## orthorhombic ordered KTa0.5Nb0.5O3 (Imm2, #44)
r²SCAN results
remark: without LO-TO splitting
highest optical phonon frequency at Γ: 914 cm^-1

## tetragonal O2Si (I-42d, #122), uniaxial strain ∥ [110]: +3%
r²SCAN results
mean lateral strain ε_lat: 0.036 %

## orthorhombic Al3Rh5 (Cmmm, #65)
PET-OMat-S (machine-learned potential) results
remark: without LO-TO splitting
highest optical phonon frequency at Γ: 358 cm^-1

## cubic HgTa3 (Pm-3n, #223)
r2SCAN-L results
mean atomic volume: 19 Å³ per atom

## trigonal MoSi2Ti3 (P-3m1, #164)
r²SCAN results
ρ_0λ along c: 10.83 10⁻¹⁶ Ω m²

## Mg3Ir2ZnSi2 (P3m1)
HSE06 results
calculated E_gap: 0.0 eV

## monoclinic Cu2GaInMgS5 (Cm, #8)
PBEsol results
incompressibility: 75 GPa

## B2 AlPd, under biaxial strain of +1.2% in the (001) plane
HSE06 results
remark: doubtful: the k-mesh, or the interpolation on it, may be too coarse
elastic strain energy: 2.925 meV atom⁻¹
mean in-plane stress (negative in compression): 2.586 GPa

## CrFe2Pd2 (I4/mmm), at 3 GPa
PBEsol+DMFT results
largest persistent d-electron local moment in the paramagnet: 2.300 μB
maximum short-time (τ = 0) d-shell moment: 2.860 μB

## rhombohedral ordered Na0.5Cs0.5SrCl3 (R3, #146)
r²SCAN results
formation energy from the elements: -2.5 eV atom⁻¹

## cubic CrGaRu2 (Fm-3m, #225)
AM05 results
DOS near E_F (about ±0.2 eV): 0.860 states/eV per atom
mean Fermi velocity ⟨v_F⟩: 1.879 10⁵ m/s
spin polarization near E_F: 85.34 %
largest local magnetic moment (spin contribution): 1.354 μB

## trigonal Co2CuNi3 (P-3m1, #164), lattice parameters set to Ti3Co2Cu values
PET-OMat-S (machine-learned potential) results
remark: without LO-TO splitting
highest optical phonon frequency at Γ: 181 cm^-1

## IrCuZnAl (I-4m2), on the lattice of IrCuZnGa
PET-OMAD-S (machine-learned potential) results
wavenumber of the lowest-lying optical phonon at the Brillouin zone centre (negative if imaginary): 119.2 cm^-1

## triclinic Ag2Br2HgI2 (P1, #1), under biaxial strain of +1.5% in the (010) plane
PBEsol results
remark: doubtful
ε_s: 9

## Al6Si5 (R-3c)
HSE06 results
calculated E_gap: 1.0 eV

## MoP4 (C2/c)
PBEsol results
calculated E_gap: 0.0 eV

## monoclinic ordered Ba2.5Sr0.5OS2 (C2/m, #12)
HSE06 results
mean atomic volume: 28 Å³ per atom

## Al3BP3As (Pmm2)
WC results
average electron effective mass: 0.30 mₑ

## tetragonal Cu2Ga2Zr (I4/mmm, #139)
PBEsol results
formation energy from the elements: -0.4 eV atom⁻¹

## orthorhombic Al3Mg (Fmmm, #69)
HSE06 results
DOS near E_F (about ±0.4 eV): 0.336 states/eV per atom
highest phonon frequency at q = 0 for the cell used in the calculation: 312.4 cm^-1

## 2H-NbS2 (P63/mmc), +2% uniaxial strain along [11-20]
r2SCAN+D3(BJ) results
mean atomic volume: 19 Å³ per atom

## tetragonal AuCuGa2Te4 (I-42m, #121)
HSE06 results
mean atomic volume: 29 Å³ per atom

## HgMg2S2Se (R3m)
PBEsol results
average electron effective mass: 0.11 mₑ

## trigonal Ga2Pt2Rh (P-3m1, #164)
HSE06 results
remark: without LO-TO splitting
highest optical phonon frequency at Γ: 230 cm^-1

## cubic GaLi2Mg (Fm-3m, #225)
LAK results
formation energy from the elements: -0.2 eV atom⁻¹

## ZnBiCl (Cmcm)
PBEsol results
DOS near E_F (about ±0.2 eV): 0.029 states/eV per atom

## trigonal Al6N5P (P31m, #157)
EV93 results
mean clamped-ion dielectric constant: 5.344
mean long-wavelength refractive index: 2.312
birefringence (n_e − n_o): 0.084

## monoclinic ordered Cd0.25Zn0.75Te (Pm, #6)
r²SCAN results
mass per unit volume: 5.633 g cm⁻³
nearest-neighbor distance averaged over all atoms: 2.668 Å
a: 7.231 Å
unit-cell parameter b: 4.381 Å
c: 7.621 Å
conventional unit-cell parameter β: 90.03 deg

## rhombohedral Cl6Na2RbY (R3, #146)
SOGGA11-X results
calculated E_gap: 8.3 eV

## tetragonal Mg3Pd4Ta (P4/mmm, #123)
PBEsol results
DOS near E_F (about ±0.2 eV): 0.429 states/eV per atom
G_VRH: 57.01 GPa
modulus of elasticity (Hill average): 148.5 GPa
C11: 211.6 GPa
C12: 67.25 GPa
C13: 105.0 GPa

## tetragonal FH3Tl4 (I4/mmm, #139)
HSE06 results
mean atomic volume: 21 Å³ per atom

## monoclinic ordered Al2As0.5Sb0.5Bi (P2/m, #10)
PBEsol results
DOS near E_F (about ±0.2 eV): 0.437 states/eV per atom